Computed values

## quartz (SiO₂) (space group P3₂21, no. 154), As_Si-P_Si pair, charge -1, spin 1/2, about C1 symmetry, nucleus: O with 1 Si at 1.57 Å and 1 As at 1.93 Å, 1.93 Å from the atom with the most spin
PBEsol on HSE06 geometries results
remark: this charge is never the stable one
isotropic ¹⁷O hyperfine coupling a: -16.3 MHz
axial ¹⁷O hyperfine coupling b (A∥ = a + 2b): -10.0 MHz
quadrupole coupling eQVzz/h of ¹⁷O: -3.09 MHz
net spin on the atom (in its Voronoi cell): 0.072 electrons

## low-density amorphous InGaZnO₄ (5.53 g/cm³), O atom (bonded to 1 In and 3 Zn; 3.92 Å from the defect) at an O vacancy (charge +2; the missing O was bonded to 1 Ga and 2 Zn; nearest metals Zn at 2.2 Å, Ga at 2.3 Å, Zn at 2.5 Å, Zn at 3.1 Å and Ga at 3.7 Å)
LAK on r2SCAN geometries results
remark: such values missed their lab check; a learned potential made the glass
quadrupole coupling C_Q of ¹⁷O: 1.69 MHz